crystal & space group & case & method & remark & result \\
\hline
monoclinic ZrO$_2$ & - & substitutional Cr impurity at the Zr site (Cr$_{Zr}$), charge-state-specific ground-state geometry & hybrid DFT (HSE06) & not checked against measurements & relaxation volume (charge 0) -4.4 Å³ \\
bixbyite In2O3 & Ia-3 & interstitial Cl, in the lowest form on its migration path & DFT (PBEsol) & a rival form or path lies close; not checked against measurements & relaxation volume (charge +1, Fermi level at the valence band top) 20.5 Å³; relaxation volume (charge +1, Fermi level at the conduction band bottom) 25.8 Å³ \\
wurtzite AlN & - & substitutional Ru impurity at the Al site (Ru$_{Al}$), charge-state-specific ground-state geometry & DD-r2SCAN & not checked against measurements & relaxation volume (charge 0) 4.7 Å³; slope of the formation energy with tensile biaxial strain in the (001) plane (charge 0) -194 meV/%; slope of the formation energy with tensile strain under uniaxial stress along [100] (charge 0, minimum over orientations) -78 meV/%; slope of the formation energy with tensile strain under uniaxial stress along [100] (charge 0, maximum over orientations) -50 meV/% \\
4H-SiC & P6$_3$mc & substitutional F impurity at the C site (F$_{C}$), charge-state-specific ground-state geometry & DD-r2SCAN & not checked against measurements & relaxation volume (charge 0) 6.3 Å³; slope of the formation energy with tensile biaxial strain in the (001) plane (charge 0) -41 meV/%; slope of the formation energy with tensile strain under uniaxial stress along [100] (charge 0, minimum over orientations) -78 meV/%; slope of the formation energy with tensile strain under uniaxial stress along [100] (charge 0, maximum over orientations) 108 meV/% \\
beta-Si$_3$N$_4$ & - & Ir interstitial (Ir$_{i}$), charge-state-specific ground-state geometry & DFT (r2SCAN) & not checked against measurements & relaxation volume (charge +1, Fermi level at the valence band top) 3.5 Å³; relaxation volume (charge +1, Fermi level at the conduction band bottom) 5.8 Å³ \\
C & Fd$\bar{3}$m & pair made of a monovacancy and a H interstitial (v$_{C}$–H$_{i}$), charge-state-specific ground-state geometry & hybrid DFT (HSE06) & - & relaxation volume (charge -1, Fermi level at the valence band top) 2.1 Å³; relaxation volume (charge -1, Fermi level at the conduction band bottom) 1.2 Å³; slope of the formation energy with tensile biaxial strain in the (001) plane (charge -1, Fermi level at the valence band top) -107 meV/%; slope of the formation energy with tensile strain under uniaxial stress along [110] (charge -1, Fermi level at the valence band top, minimum over orientations) -83 meV/%; slope of the formation energy with tensile strain under uniaxial stress along [110] (charge -1, Fermi level at the valence band top, maximum over orientations) -23 meV/% \\
ordered Hf$_{0.5}$Zr$_{0.5}$O$_2$ & Pc & Ag interstitial (Ag$_{i}$), chemically ordered alloy, most stable configuration on the diffusion path & hybrid DFT (HSE06) & a rival form or path lies close; not checked against measurements & relaxation volume (charge +2, Fermi level at the valence band top) 19.2 Å³; relaxation volume (charge +2, Fermi level at the conduction band bottom) 22.7 Å³ \\
baddeleyite-type HfO$_2$ & - & Au interstitial (Au$_{i}$), charge-state-specific ground-state geometry & DFT (r2SCAN) & not checked against measurements & relaxation volume (charge +1, Fermi level at the valence band top) 11.8 Å³; relaxation volume (charge +1, Fermi level at the conduction band bottom) 12.7 Å³; slope of the formation energy with tensile biaxial strain in the (001) plane (charge +1, Fermi level at the valence band top) -215 meV/%; slope of the formation energy with tensile strain under uniaxial stress along [100] (charge +1, Fermi level at the valence band top) -41 meV/% \\
cassiterite (SnO$_2$) & - & substitutional Mn impurity at the Sn site (Mn$_{Sn}$), charge-state-specific ground-state geometry & DD-r2SCAN & not checked against measurements & relaxation volume (charge 0) -8.5 Å³ \\
beta-Ga$_2$O$_3$ & - & pair made of a substitutional Si impurity at the Ga site and an O self-interstitial (Si$_{Ga}$–O$_{i}$), charge-state-specific ground-state geometry & hybrid DFT (HSE06) & not checked against measurements & relaxation volume (charge +1, Fermi level at the valence band top) 6.9 Å³; relaxation volume (charge +1, Fermi level at the conduction band bottom) 14.3 Å³; slope of the formation energy with tensile biaxial strain in the (001) plane (charge +1, Fermi level at the valence band top) 17 meV/%; slope of the formation energy with tensile strain under uniaxial stress along [100] (charge +1, Fermi level at the valence band top) -5 meV/% \\
α-Al2O3 & R-3c & Cu on Al's site, in its lowest form at each charge & DFT (r2SCAN) & not checked against measurements & relaxation volume (charge -2, Fermi level at the valence band top) 9.2 Å³; relaxation volume (charge -2, Fermi level at the conduction band bottom) -6.7 Å³; slope of the formation energy with tensile biaxial strain in the (001) plane (charge -2, Fermi level at the valence band top) -427 meV/%; slope of the formation energy with tensile strain under uniaxial stress along [100] (charge -2, Fermi level at the valence band top) -150 meV/% \\
zinc-blende Si$_{0.5}$Ge$_{0.5}$ & F$\bar{4}$3m & Au interstitial (Au$_{i}$), chemically ordered alloy, most stable configuration on the diffusion path & hybrid DFT (HSE06) & a rival form or path lies close; not checked against measurements & relaxation volume (charge +1, Fermi level at the valence band top) 20.3 Å³; relaxation volume (charge +1, Fermi level at the conduction band bottom) 17.5 Å³ \\
diamond cubic Si & Fd-3m & B on Si's site next to Zn on Si's site, in its lowest form at each charge & DFT (r2SCAN) & the pair may not be bound & relaxation volume (charge -2, Fermi level at the valence band top) -13.9 Å³; relaxation volume (charge -2, Fermi level at the conduction band bottom) -8.3 Å³; slope of the formation energy with tensile biaxial strain in the (001) plane (charge -2, Fermi level at the valence band top) 107 meV/%; slope of the formation energy with tensile strain under uniaxial stress along [110] (charge -2, Fermi level at the valence band top, minimum over orientations) 34 meV/%; slope of the formation energy with tensile strain under uniaxial stress along [110] (charge -2, Fermi level at the valence band top, maximum over orientations) 66 meV/% \\
alpha-GaN & - & substitutional Ca impurity at the Ga site (Ca$_{Ga}$), charge-state-specific ground-state geometry & DD-r2SCAN & not checked against measurements & relaxation volume (charge -1, Fermi level at the valence band top) 11.1 Å³; relaxation volume (charge -1, Fermi level at the conduction band bottom) 5.1 Å³; slope of the formation energy with tensile biaxial strain in the (001) plane (charge -1, Fermi level at the valence band top) -230 meV/%; slope of the formation energy with tensile strain under uniaxial stress along [100] (charge -1, Fermi level at the valence band top) -77 meV/% \\
hexagonal La$_2$O$_3$ & P$\bar{3}$m1 & pair made of a substitutional F impurity at the O site and a substitutional Si impurity at the La site (F$_{O}$–Si$_{La}$), charge-state-specific ground-state geometry & DD-r2SCAN & not checked against measurements & relaxation volume (charge +2, Fermi level at the valence band top) -1.1 Å³; relaxation volume (charge +2, Fermi level at the conduction band bottom) -0.2 Å³; slope of the formation energy with tensile biaxial strain in the (001) plane (charge +2, Fermi level at the valence band top) 276 meV/%; slope of the formation energy with tensile strain under uniaxial stress along [100] (charge +2, Fermi level at the valence band top, minimum over orientations) 16 meV/%; slope of the formation energy with tensile strain under uniaxial stress along [100] (charge +2, Fermi level at the valence band top, maximum over orientations) 72 meV/% \\
hafnon (HfSiO$_4$) & - & substitutional Y impurity at the Hf site (Y$_{Hf}$), charge-state-specific ground-state geometry & HSEsol & not checked against measurements & relaxation volume (charge -1, Fermi level at the valence band top) 8.7 Å³; relaxation volume (charge -1, Fermi level at the conduction band bottom) 5.1 Å³; slope of the formation energy with tensile biaxial strain in the (001) plane (charge -1, Fermi level at the valence band top) -180 meV/%; slope of the formation energy with tensile strain under uniaxial stress along [100] (charge -1, Fermi level at the valence band top) -85 meV/% \\